DFT results

## Rb3K2LiSb2 (R-3m)
mBJ results
computed smallest direct gap: 1.793 eV